{"compound": "dysprosium-doped Hf0.5Zr0.5O2, monoclinic P21/c polymorph, 18.8% cation-site substitution, 4.69% of O sites vacant as compensation", "system": "stress-free, one quasi-random Hf13Zr13Dy6O61 cell", "method": "r2SCAN+rVV10", "mean BEC of Dy [e]": 3.90, "mean BEC of Hf [e]": 5.13, "mean BEC of Zr [e]": 5.11, "mean BEC of O [e]": -2.57}